Computed values

| Crystal | Case | Functional | Result |
|---|---|---|---|
| the transition state of the gas-phase silylation SiBr4 + Si2Cl6 → SiBr3SiCl3 + SiBrCl3 | singlet path | ωB97X-D3(BJ) | unsigned imaginary frequency ν<sub>i</sub> 176 cm-1; sum of Hirshfeld charges on the atoms of the first reactant 0.33 e |
| first transition state for H<sub>3</sub>PO<sub>4</sub>-assisted hydrolysis of the Si–N bond in the silicon nitride cluster model Si(NH<sub>2</sub>)<sub>3</sub>-NH<sub>2</sub> in aqueous solution | 3 further explicit waters, etchant at 1 mol/L, associative path; at this point: Si-O forms | B3LYP-D4/C-PCM | imag. freq. (abs. value) 83 cm-1; d(Si–O) of the forming bond 2.531 angstrom |